Calculated properties

Calculations on ZrPd2Cu (space group Pmmn) with r2SCAN yield a net moment of 0.00 μB/atom.